In2TeSe4 (space group C2); r2SCAN+rVV10; volume 28.9 Å³/atom
V<sub>2</sub>O<sub>5</sub> (vanadium pentoxide) (space group P2<sub>1</sub>/m), NSP calculation; r2SCAN+U+rVV10; theoretical band gap 1.86 eV [experimental value: V2O5 (Pmmn): band gap 2.23 eV]
MgNi<sub>2</sub>O<sub>4</sub> (space group I4<sub>1</sub>/amd); r2SCAN+U; shear modulus 64 GPa; Young's modulus 171 GPa
MgTi<sub>3</sub>O<sub>6</sub> (space group R3); r²SCAN; formation energy -3.19 eV/atom
Co<sub>2</sub>Pd<sub>3</sub>Zn<sub>4</sub> (space group I4/mmm); r²SCAN; density 9.75 g/cm³; cohesive energy 3.45 eV/atom; states at Fermi level 0.384 per eV per atom
BeGa<sub>2</sub>SiP<sub>4</sub> (space group I-4); r2SCAN+rVV10; formation energy -0.48 eV/atom
LaMgNiN<sub>2</sub> (space group Pmmn); r²SCAN; density 5.18 g/cm³; cohesive energy 4.86 eV/atom; states at Fermi level 0.318 per eV per atom
LaMgNiN<sub>3</sub> (space group P-1); r²SCAN; formation energy -0.73 eV/atom
CaCuCoF7 (space group C2/c); HSE06; theoretical least direct gap 3.00 eV; density 3.61 g/cm³; energy above competing phases 65 meV/atom
BaZnSnSe<sub>4</sub> (space group Ama2); r²SCAN; density 4.91 g/cm³; energy above competing phases -12 meV/atom; cohesive energy 3.56 eV/atom [experimental value: BaZnSnSe4 (orthorhombic): density 5.081 g/cm³ (calculated from X-ray cell)]
SrSb<sub>2</sub>Te<sub>4</sub> (space group I4/mmm); r²SCAN; magnetic moment 0.00 μB/atom
MgCo<sub>2</sub>Be<sub>8</sub>Si (space group P3m1); r²SCAN; magnetic moment 0.00 μB/atom